Calculated properties

PBEsol run on NiPdGe2 in Pmn21, -4.5% biaxial strain in the (001) plane finished: density of states within about 0.2 eV of the Fermi energy = 0.383 states/eV per atom, energy difference ΔE with respect to the unstrained lattice = 42.25 meV per atom, average in-plane stress (σxx + σyy)/2 (tensile > 0) = -9.998 GPa
PBEsol run on SrSnI2 in P-3m1 finished: density of states within about 0.2 eV of the Fermi energy = 0.729 states/eV per atom, mean magnitude of the group velocity on the Fermi surface = 3.721 10⁵ m/s
r2SCAN run on Mn2IrCo in C2/m, at 7.5 GPa (remark: not the ground state) finished: density of states within about 0.2 eV of the Fermi energy = 1.098 states/eV per atom, mean magnitude of the group velocity on the Fermi surface = 2.994 10⁵ m/s, electron spin polarization in an energy window around EF = -7.39 %, maximum local spin moment = 2.023 μ_B
LDA run on TiAl2 intermetallic in Immm, #71, fixed NiAl2 cell finished: density of states within about 0.2 eV of the Fermi energy = 1.258 states/eV per atom, mean magnitude of the group velocity on the Fermi surface = 2.492 10⁵ m/s
r2SCAN run on B2 RuZr in Pm-3m finished: density of states within about 0.2 eV of the Fermi energy = 0.260 states/eV per atom, mean magnitude of the group velocity on the Fermi surface = 6.652 10⁵ m/s
PBEsol run on niobium tungsten silicide NbWSi4 in C2/m, #12, under biaxial strain of -1% in the (001) plane finished: density of states within about 0.2 eV of the Fermi energy = 0.264 states/eV per atom, energy difference ΔE with respect to the unstrained lattice = 4.043 meV per atom, average in-plane stress (σxx + σyy)/2 (tensile > 0) = -4.510 GPa
r²SCAN+rVV10 run on RuNiAl3 intermetallic in I4mm, #107 finished: density of states within about 0.2 eV of the Fermi energy = 0.302 states/eV per atom
PBEsol run on Cu3Au-type NbIr3 finished: density of states within about 0.2 eV of the Fermi energy = 0.389 states/eV per atom, mean magnitude of the group velocity on the Fermi surface = 6.103 10⁵ m/s, isotropic shear modulus μ (Hill approximation) = 221.8 GPa, Young's modulus (Voigt–Reuss–Hill average) = 549.2 GPa, elastic constant C11 = 569.5 GPa, elastic constant C12 = 238.7 GPa
r2SCAN run on TaW4CN4 in P-6m2, #187, under biaxial strain of +3% in the (0001) plane (remark: doubtful: the k-mesh, or the interpolation on it, may be too coarse) finished: density of states within about 0.2 eV of the Fermi energy = 0.403 states/eV per atom
PBE run on molybdenum niobium nitride Mo2NbN3 in P-3m1, #164 finished: density of states within about 0.2 eV of the Fermi energy = 0.574 states/eV per atom
PBEsol run on LaY in P-6m2 finished: density of states within about 0.2 eV of the Fermi energy = 1.835 states/eV per atom, mean magnitude of the group velocity on the Fermi surface = 2.765 10⁵ m/s
PBEsol run on Bi2RuScO6 in R3 finished: density of states within about 0.2 eV of the Fermi energy = 0.428 states/eV per atom, electron spin polarization in an energy window around EF = -90.79 %, maximum local spin moment = 0.736 μ_B